At the r2SCAN+rVV10//rev-vdW-DF2 level, the reaction AlH3Cl* + WO2Cl* → WHO2Cl* + AlH2Cl* on W(110) (remark: the same calculation in rev-vdW-DF2 missed its lab check) shows an activation barrier from the separately adsorbed reactants of 0.60 eV.
According to r2SCAN, C interstitial at the asymmetric Σ27 (1 -4 1)/(-11 -4 5) grain boundary in bcc Mo (θ = 35.4°) (site ranked 36 of 67 from the most stable by a learned potential, 0.79 solute atoms per nm²) (remark: not checked against measurements) has a segregation energy from its most stable site in bulk Mo (negative if bound) of -0.98 eV.
At the transition-state theory on ωB97M-V//r2SCAN+rVV10 level, the reaction O-H* + HfCl4 → O-HfCl3* + HCl at a full inhibitor layer of butyl(dimethylamino)dimethylsilane (bound by SiMe2(nBu)(NMe2) + H* → SiC6H15* + C2H7N; 2.1 per nm²) on amorphous SiO2 with 4.1 OH per nm² (1.45 nm² cell, gas at 10 Pa) (remark: not checked against measurements; an unconfirmed saddle; one patch of a glass that a learned potential made; the slab has a lower form; with estimated vibrations) shows a Arrhenius activation energy of the reaction from the adsorbed state (250 °C) of 0.94 eV, a log10 of the rate constant of the reaction from the adsorbed state in s⁻¹ (250 °C) of 4.0, a log10 of the reverse rate constant in s⁻¹ (250 °C) of 11.5 and a log10 of the reaction probability per collision (250 °C) of -4.0.
According to LAK, N on O's site in a stack of monoclinic HfO2(010) between TiN(001) electrodes with 3.7 more O per nm² (2.1 Å from the electrode's outer plane at interface 1, at a site bonded to 2 Hf + 1 Ti, 9.4×10¹³ per cm²) (remark: one site in one model; not checked against measurements) has a formation energy at the electrode's Fermi level (against N2 molecules and O2 molecules) of 3.38 eV.